First-principles data

| formula | symmetry | system | theory | result | experiment |
|---|---|---|---|---|---|
| monoclinic InGaAsSb | #6 | - | SevenNet-0 (machine-learned potential) | E_form -0.19 eV atom⁻¹ | - |
| orthorhombic Ta2O5 (010) surface | #65 | 6.5 Å film | HSE06@PBE | calculated E_gap 3.83 eV | bulk Ta2O5 (phase not stated): band gap 4.2 eV (300 K) |
| AuCd | - | (11-20)-oriented film, about 8 Å thick, with In for the outermost Cd | PBEsol | average nearest-neighbor distance 2.800 angstrom; height difference Δz between the highest and lowest atoms 6.452 angstrom; nearest-neighbour separation between a substitutional atom and the host film 2.795 angstrom | - |
| fluorite-type CoSi2 (111) surface | - | 9.2 Å film | PET-OMat-S (machine-learned potential) | surface energy γ 1.28 J/m2 | - |